Simulation summary

non-crystalline InGaZnO4, Zn atom (bonded to 4 O; 3.43 Å from the defect) at an O vacancy (charge 0; the missing O was bonded to 3 In and 1 Ga; nearest metals In at 1.8 Å, In at 2.0 Å, In at 2.2 Å, Ga at 2.4 Å and Ga at 3.3 Å); LAK on r²SCAN geometries (remark: such values missed their lab check; a learned potential made the glass); electric quadrupole interaction constant C_Q(⁶⁷Zn) -21.6 MHz